Calculations on a-In-Ga-Zn-O (In:Ga:Zn = 1:1:2) containing an Cl_i defect (site where it relaxes to chloride at q = -1, with Cl–Zn bonds of 2.34 and 2.38 Å, Fermi level at the CBM, referenced to ½Cl$_{2}$) with DFT-HSE06 (remark: a learned potential made the glass; not checked against measurements; one site in one model) yield a formation energy (charge -1) of -1.66 eV.
Calculations on the gas-phase ion-pair formation e⁻ + Ge(NMe2)2 → Ge(NMe2)⁻ + NMe2⁺ (rearranged) + e⁻ with B2GP-PLYP-D3(BJ)//ωB97X-D3(BJ) (remark: not checked against measurements; a ground state's spin is unsure) yield a thermochemical threshold energy at 0 K of 8.41 eV.